Simulation summary

DFT-HSE06 predicts that C on O's site next to Y on Al's site in alpha-Al2O3 [R-3c] (charge +3, spin 1/2, about C1 symmetry, nucleus: O with 4 Al at 1.84 to 1.96 Å, 2.52 Å from the atom with the most spin) (remark: the sign means little, as η is near 1) has a ¹⁷O NQCC of 2.13 MHz and an asymmetry of the EFG tensor of 0.90.
r²SCAN on HSE06 geometries gives the Ga_Mg–F_O pair in B1 MgO (charge +1, spin 1/2, about C4v symmetry, nucleus: O with 6 Mg at 2.07 to 2.11 Å, 4.66 Å from the atom with the most spin, mean of 4 alike) (remark: this charge is never the stable one) a ¹⁷O NQCC of 0.12 MHz and a spin-up minus spin-down electron count in the atom's Voronoi cell of 0.003 electrons.
r²SCAN on HSE06 geometries gives the V_O–B_Si pair in HfSiO4 [I41/amd] (charge +2, spin 1/2, about Cs symmetry, nucleus: O with 1 B at 1.34 Å and 2 Hf at 2.19 to 2.31 Å, 2.39 Å from the atom with the most spin, mean of 2 alike) a ¹⁷O NQCC of -2.72 MHz and a spin-up minus spin-down electron count in the atom's Voronoi cell of 0.085 electrons.
DFT-HSE06 gives the Ta_Ga defect in β-Ga2O3 [C2/m] (charge +1, spin 1/2, on the Ga site with 6 O at a mean 2.00 Å, about Cs symmetry, nucleus: O with 2 Ga at 1.85 to 1.97 Å and 1 Ta at 2.01 Å, 2.01 Å from the atom with the most spin, mean of 2 alike) (remark: sensitive to the k-mesh; the sign means little, as η is near 1) a ¹⁷O NQCC of -3.17 MHz and an asymmetry of the EFG tensor of 0.97.
r²SCAN on HSE06 geometries gives the Cu_i–S_O pair in baddeleyite-type HfO2 (charge 0, spin 1/2, on the O site with 3 Hf at a mean 2.08 Å, about C1 symmetry, nucleus: O with 4 Hf at 2.14 to 2.28 Å, 3.01 Å from the atom with the most spin) (remark: this charge is never the stable one) a ¹⁷O NQCC of -0.43 MHz and a spin-up minus spin-down electron count in the atom's Voronoi cell of 0.063 electrons.